Computed values

Within LAK, Li3Zn2Sn4 [P63/mmc] (r2SCAN structure) is found to have a specific Sharvin conductance, (0001) plane of 0.174 ×10¹⁵ S/m², a specific Sharvin conductance, (10-10) plane of 0.263 ×10¹⁵ S/m², a specific Sharvin conductance, (11-20) plane of 0.258 ×10¹⁵ S/m² and a specific Sharvin conductance, (10-11) plane of 0.261 ×10¹⁵ S/m².

Within B3LYP-D4/C-PCM with no outer waters, the [TeO2F3(OH)]²⁻ anion in water (octahedral, singlet) is found to have a bond distance d(O–H) for the H with the most positive atomic charge of 0.974 Å, a zero point energy EZP of 62.9 kJ/mol and a coordination number of the Te center of 6.

The etch step (*Ge)3GeCl + H2O(g) + H2O(g) → (*Ge)3Ge(OH) + HCl(g) + H2O(g) (H2O replacing Cl, with a second H2O as the proton's relay) on Ge(111), with one Cl on each top Ge atom (1.25 nm² cell) was studied in r²SCAN+rVV10 (remark: its k-points omit Γ, so the gap may be too wide), where its E_LUMO − E_vac of the slab (after the step, any gaseous product desorbed) equals -4.84 eV.

Within B2GP-PLYP-D3(BJ)//ωB97X-D3(BJ), the gas-phase dissociation H2NO → HNO + H (remark: not checked against measurements) is found to have a D_0 of 2.74 eV.